Calculations on ordered Mg₀.₇₅Zn₀.₂₅O (#123) (ε_[100] = -1.5%, uniaxial) with rigid-ion Morse (force field) yield an E_strained − E_unstrained of 1.791 meV atom⁻¹ and a tension-positive uniaxial stress of -4.117 GPa. With revTPSS, we obtain for Cu₃AsS₄ (#215) a DOS within ~0.2 eV of EF of 0.294 states/eV per atom. Calculations on Hf₂InB₂ (#65) with HSE06 yield a bulk elastic modulus of 128 GPa. Calculations on Ga₅AlP₄As₂ (#156) (ε_[11-20] = -1%, uniaxial) with r2SCAN+D3(BJ) yield a calculated bandgap of 0.65 eV. Calculations on ZrPt₂SSe₅ (#156) with rVV10 yield a second-order elastic constant C33 of 39.13 GPa, a second-order elastic constant C44 of 19.26 GPa and a ν_VRH of 0.243. Calculations on La₁₀PN (#10) with PBEsol yield an atomic volume of 31.8 Å³/atom. Calculations on GaSCl (#11) with rVV10 (remark: without LO-TO splitting) yield a maximum zone-center phonon frequency (no LO-TO splitting) of 412 cm-1. With PET-OMAD-S (machine-learned potential), we obtain for Ti₄AuSnC₂ (#187) (remark: without LO-TO splitting) a maximum zone-center phonon frequency (no LO-TO splitting) of 631 cm-1. With PBEsol, we obtain for Ba2SnGe (Amm2) a lowest zone-center optical phonon frequency (negative if imaginary) of 64.92 cm-1. Calculations on Rb₂PdS₂ (#71) (same cell size and shape as K₂PdS₂) with CAM-B3LYP yield a calculated minimum direct band gap of 5.859 eV. With TASK, we obtain for LiScAuIn (#216) a directionally averaged hole effective mass (harmonic mean) of 0.338 m0. With LDA, we obtain for Ba₂AuIn₃ (#8) (at a pressure of 8 GPa) a DOS within ~0.2 eV of EF of 0.623 states/eV per atom.